{"compound": "Sc2AlSi2", "space_group": "P4/mbm", "system": "(100) surface, 16.4 Å film", "method": "PBEsol", "work function Φ [eV]": 3.58}
{"compound": "BaBi5(100) slab", "space_group": "Immm, no. 71", "system": "film thickness 5.1 Å", "method": "HSE06", "work function Φ [eV]": 3.75}
{"compound": "CuInRhZr(110) slab", "space_group": "F-43m, no. 216", "system": "film thickness 4.5 Å", "method": "HSE06", "work function Φ [eV]": 3.90}
{"compound": "AuIr2Mg3Y3(10-10) slab", "space_group": "P-62m, no. 189", "system": "film thickness 6.4 Å", "method": "r²SCAN+SOC", "work function Φ [eV]": 3.21}
{"compound": "AlCo3Pt2", "system": "film, in (110) orientation,, ~8 Å thick ({110} of the parent tetragonal lattice), outermost Al replaced by Ti", "method": "SOGGA", "work function Φ [eV]": 4.76}
{"compound": "GaNiTa(100) slab", "space_group": "I4mm, no. 107", "system": "film thickness 11.4 Å", "method": "HSE06", "work function Φ [eV]": 4.03}
{"compound": "orthorhombic tungsten monoboride(100) slab", "system": "film thickness 4.7 Å", "method": "PBEsol", "work function Φ [eV]": 4.71}
{"compound": "Ir3Sn4(10-11) slab", "space_group": "R-3m, no. 166", "system": "film thickness 7.1 Å", "method": "HSE06", "work function Φ [eV]": 4.35}
{"compound": "Ni3Sc2Si(10-10) slab", "space_group": "P6_3/mmc, no. 194", "system": "film thickness 8.6 Å", "method": "r2SCAN", "work function Φ [eV]": 3.66}
{"compound": "Co2Pd2Ni", "space_group": "I4mm", "system": "(110) surface, 7.4 Å film", "method": "HSEsol", "work function Φ [eV]": 4.62}
{"compound": "SeTaTe", "space_group": "P3m1, no. 156", "system": "two-dimensional crystal, 1-layer", "method": "rVV10", "remark": "doubtful", "work function Φ [eV]": 4.77}
{"compound": "La2MgP2(101) slab", "space_group": "P4/mbm, no. 127", "system": "film thickness 10.6 Å", "method": "optB86b-vdW", "work function Φ [eV]": 3.24}